Calculated properties

Compound, System, Functional, Remark, Isotropic ⁷⁵As hyperfine coupling a [MHz], Axial ⁷⁵As hyperfine coupling b (A∥ = a + 2b) [MHz]
ZB GaAs, "Cr incorporated on the Ga sublattice (Cr_Ga), charge 0, spin 3/2, about C3v symmetry, nucleus: As with 4 Ga at 2.45 Å, 6.14 Å from the atom with the most spin, mean of 3 alike", r²SCAN on HSE06 geometries, the isotropic part lacks core polarization; in a test radical the isotropic part was over 25% off the all-electron value, 9.24, 0.37